a-InGaZnO4, In atom (bonded to 6 O; 3.84 Å from the defect) at an O vacancy holding two H (charge 0; as two H on metals; the missing O was bonded to 2 In and 1 Ga; nearest metals In at 2.0 Å, Ga at 2.0 Å, In at 2.9 Å, Ga at 3.6 Å and Ga at 3.9 Å) by LAK on r²SCAN geometries (remark: such values missed their lab check, which had only other elements; a learned potential made the glass; includes a lasting rearrangement of the glass) → ¹¹⁵In quadrupolar coupling constant C_Q 277 MHz